{"compound": "amorphous MoO3 slab with a surface OH density of 4.1 per nm², modeling the native oxide on molybdenum", "system": "reaction [C4H12NSi]* + Ru(tmm)(CO)3 → [C4H12NSi]Ru(tmm)(CO)2* + CO (Ru(tmm)(CO)3 = tricarbonyl(trimethylenemethane)ruthenium) at a full inhibitor layer of bis(dimethylamino)dimethylsilane (bound by SiMe2(NMe2)2 + H* → SiC4H12N* + C2H7N; 2.0 per nm²), less one molecule per cell,, in-plane cell area 1.46 nm², pressure of the gas 10 Pa", "method": "transition-state theory on HSE06-D3(BJ)//r2SCAN+rVV10", "remark": "not checked against measurements; from a constrained structure, not a true saddle; its electronic state is in doubt; one patch of a glass that a learned potential made; with estimated vibrations", "log10 of the net rate per site in s⁻¹ at 150 °C, for this reaction in the absence of competing ones": -11.0, "log10 of the net rate per site in s⁻¹ at 250 °C, for this reaction in the absence of competing ones": -9.2, "log10 of the net rate per site in s⁻¹ at 350 °C, for this reaction in the absence of competing ones": -7.9}
{"compound": "clean, unfunctionalized surface of amorphous HfO2", "system": "reaction Ru(EtCp)2 → Ru(EtCp)* + EtCp* (Ru(EtCp)2 = bis(ethylcyclopentadienyl)ruthenium), in-plane cell area 1.19 nm², pressure of the gas 10 Pa", "method": "transition-state theory on ωB97M-V//r2SCAN+rVV10", "remark": "r2SCAN+rVV10 missed its lab check on sticking probabilities; a lower path may exist; crowded by its periodic images; one patch of a glass that a learned potential made; the product can fall back, so it assumes a further step that takes 1 s", "log10 of the net rate per site in s⁻¹ at 150 °C, for this reaction in the absence of competing ones": -18.0, "log10 of the net rate per site in s⁻¹ at 250 °C, for this reaction in the absence of competing ones": -12.1, "log10 of the net rate per site in s⁻¹ at 350 °C, for this reaction in the absence of competing ones": -9.6, "log10 of the net rate per site in s⁻¹ at 450 °C, for this reaction in the absence of competing ones": -8.8}
{"compound": "clean (100) surface of TiN", "system": "reaction Ru(chd)(CO)3 → Ru(chd)(CO)2* + CO* (Ru(chd)(CO)3 = tricarbonyl(1,3-cyclohexadiene)ruthenium) at a full inhibitor layer of ethanol (bound by EtOH → C2H5O* + ½ H2; 6.7 per nm²), less one molecule per cell,, in-plane cell area 1.78 nm², pressure of the gas 10 Pa", "method": "transition-state theory on optB88-vdW//r2SCAN+rVV10", "remark": "not checked against measurements; an unconfirmed saddle; the product can fall back, so it assumes a further step that takes 1 s; with estimated vibrations", "log10 of the net rate per site in s⁻¹ at 150 °C, for this reaction in the absence of competing ones": -22.4, "log10 of the net rate per site in s⁻¹ at 250 °C, for this reaction in the absence of competing ones": -21.1, "log10 of the net rate per site in s⁻¹ at 350 °C, for this reaction in the absence of competing ones": -20.1}
{"compound": "amorphous SiO2 with 4.1×10¹⁴ OH/cm²", "system": "reaction O-H* + CoCp(CO)2 → O-Co(CO)2* + CpH (CoCp(CO)2 = dicarbonyl(cyclopentadienyl)cobalt) at a full inhibitor layer of bis(dimethylamino)dimethylsilane (bound by SiMe2(NMe2)2 + H* → SiC4H12N* + C2H7N; 2.1 per nm²), less one molecule per cell,, in-plane cell area 1.45 nm², pressure of the gas 10 Pa", "method": "transition-state theory on optB88-vdW//r2SCAN+rVV10", "remark": "not checked against measurements; one patch of a glass that a learned potential made; the reference layer relaxed to a lower form; the slab has a lower form; with estimated vibrations", "log10 of the net rate per site in s⁻¹ at 150 °C, for this reaction in the absence of competing ones": -13.9, "log10 of the net rate per site in s⁻¹ at 250 °C, for this reaction in the absence of competing ones": -11.3, "log10 of the net rate per site in s⁻¹ at 350 °C, for this reaction in the absence of competing ones": -9.5}